r2SCAN+U predicts that Ba₃CePu₂O₉ (P3̄m1, No. 164) has a computed minimum direct band gap of 1.63 eV and a computed energy gap including spin-orbit interaction of 1.44 eV.
r2SCAN shifted to the HSE06 gap predicts that MgNb₂Co₃Bi₃ (Cc, No. 9) has a computed absorption edge offset above E_g of 0.19 eV, a threshold energy for direct absorption of 10 per micrometer of 1.80 eV, an α_dir(589 nm) of 43 per μm and a theoretical maximum power conversion efficiency of a 0.5 μm thick solar cell from direct absorption of 27.1 %.
r2SCAN+rVV10 predicts that C₁₈H₁₁ClN₂S (P1̄, No. 2) has a formation energy from the elements of 0.1 eV/atom.
r²SCAN gives Ba₂MgAu₆Al (R3̄m, No. 166) an atomic volume of 25 Å3/atom.
r²SCAN predicts that MgNiRuP₂ (I4̄m2, No. 119) has an atomic volume of 14 Å3/atom.
r²SCAN predicts that Y₆PtZn₅ (Cmmm, No. 65) has a wavelength of the dip in R(λ) of 390 nm and a R_min at the reflectivity dip of 44 %.
r2SCAN+rVV10 gives C6H12O2 (P-1) an electron effective mass m_e* at 10° to [110] of 3.1 m_0 and an electron effective mass m_e* at 16° to [11̄0] of 9.3 m_0.
r2SCAN+rVV10 gives C₁₀H₄Fe₂O₇S (P1̄, No. 2) an electron effective mass along a direction 10° from [100] of 14 m_0 and a m_e* at 16° from the (010) plane normal of 36 m_0.
r²SCAN predicts that TiCuSi (P6̄2m, No. 189) has a shear elastic modulus of 99.6 GPa, an E of 245 GPa, a Poisson coefficient of 0.23, a density of 5.65 g/cm^3, a bulk modulus −V(∂P/∂V) of 151 GPa and a universal anisotropic index of 0.28.
r2SCAN+rVV10 shifted to the HSE06 gap predicts that RbAuSe₂S (C2/c, No. 15) has a refractive index n_b at 589 nm of 2.67, a refractive index at 589 nm at 26° to the c axis of 2.67 and a refractive index at 589 nm in a direction 43° from the a axis of 3.40.
r2SCAN+rVV10 shifted to the HSE06 gap predicts that C₁₆H₁₂N₂O₂ (P1̄, No. 2) has a threshold energy for direct absorption of 1 per micrometer of 3.67 eV, a computed absorption edge offset above E_g of 0.07 eV, a threshold energy for direct absorption of 10 per micrometer of 3.70 eV, an α_dir(589 nm) of 0.00 per μm and a theoretical maximum power conversion efficiency of a 0.5 μm thick solar cell from direct absorption of 0.6 %.
r²SCAN gives W₂CrIr₉ (P4/mmm, No. 123) a W atomic magnetic moment μ(W) of 0.14 μ_B and a Cr atomic magnetic moment μ(Cr) of 2.87 μ_B.
r²SCAN gives Rb₃In₃SnO₈ (R3̄m, No. 166) a formation energy from the elements of -1.8 eV/atom.
r²SCAN gives Sr₃Ni₆Sb₄As₂ (Immm, No. 71) an avg. Bader vol. (Sr) of 18.6 Å3, an avg. Bader vol. (Ni) of 15.0 Å3, an avg. Bader vol. (Sb) of 27.7 Å3 and an avg. Bader vol. (As) of 21.7 Å3.
r²SCAN gives BaCaPtSi3 (Fmmm) a plasma energy ħω_p of 2.78 eV, a v_F,rms of 3.85 ×10⁵ m/s, a product of electrical resistivity ρ and carrier mean free path λ of 27.0 ×10⁻¹⁶ Ω m², a smallest principal plasma frequency of 1.58 eV, a max. plasma freq. of 3.33 eV and a figure of merit ρλ along the optimal transport axis of 19.1 ×10⁻¹⁶ Ω m².
r2SCAN+U gives CsTi₃Si₂O(PO₄)₆ (C2/c, No. 15) an occupation n_5p per Cs atom of 6.0, a DOS-weighted average of E − E_VBM over occupied Cs 5p states of -8.58 eV, an occupation n_3d per Ti atom of 1.9, a DOS-weighted average of E − E_VBM over occupied Ti 3d states of -5.81 eV, an occupation n_3p per Si atom of 0.9 and a DOS-weighted average of E − E_VBM over occupied Si 3p states of -8.95 eV.